Task: estimate the MACE-MPA-0 (machine-learned potential) result for S substituting for N (next to 1 Hf and 5 Ti) in triclinic hafnium titanium nitride HfTi5N4 in P-1 (1 in 12).
Answer: substitution energy 2.31 eV

Q: What does r²SCAN+SOC give for W substituting for Ta in monoclinic hafnium zirconium tantalum silicide HfZrTaSi6 in P2 (1 in 4) (remark: doubtful: it includes the strain energy of another functional's geometry)?
A: The substitution energy is 0.67 eV.